{"formula": "Al2CrMn2Mo2W", "sg": "P-4m2", "xc": "LDA", "remark": "doubtful", "energy of mixing from MoCrMnAl and MoWMnAl in the F-43m structure [meV/atom]": 8.260}
{"formula": "BaGaP2O8", "sg": "C2/m", "case": "neutral Ga interstitial, 36-atom cell, from the pure elements", "xc": "MACE-MPA-0 (machine-learned potential)", "formation energy [eV]": -4.5}
{"formula": "Cd5Hg7S12", "sg": "Pm", "xc": "Stillinger-Weber (force field)", "bulk modulus [GPa]": 65}
{"formula": "Cs2LiBiCl6", "sg": "Fm-3m", "case": "As substituting for Bi, 1 in 4", "xc": "r2SCAN0", "computed widest gap near the Fermi level [eV]": 5.346, "computed gap between filled and empty levels [eV]": 5.346}
{"formula": "Al3As2In2P3", "sg": "Imm2", "xc": "LDA", "hole mass (harmonic mean over directions) [m_e]": 0.205}
{"formula": "orthorhombic GeMnNi", "sg": "Pnma", "case": "(010) surface, 7.3 Å thick film", "xc": "PBEsol", "work function [eV]": 4.7}
{"formula": "CoGaGe", "sg": "P4/nmm", "case": "(001) surface, 10.9 Å thick film", "xc": "LDA", "work function [eV]": 4.9}
{"formula": "Al5As4N", "sg": "Cm", "case": "(010) surface, 3.8 Å thick film", "xc": "HISS", "remark": "doubtful: it includes the strain energy of another functional's geometry", "surface energy [J/m²]": 0.6}
{"formula": "delafossite CuO2Sc", "sg": "R-3m", "case": "manganese incorporated on the scandium sublattice (MnSc), substitution level 1/13", "xc": "PBEsol", "substitution energy [eV]": 5.3}
{"formula": "V4GaC2", "sg": "Cmcm", "case": "In substituting for Ga, 1 in 6", "xc": "PBEsol", "substitution energy [eV]": 1.6}
{"formula": "As2In7P2Sb3", "sg": "P1", "xc": "HSE06", "computed widest gap near the Fermi level [eV]": 0.211, "computed gap between filled and empty levels [eV]": 0.211}
{"formula": "CaScNi2Al4", "sg": "Amm2", "case": "(010) surface, 6.0 Å film", "xc": "HSE06", "computed band gap [eV]": 0.0}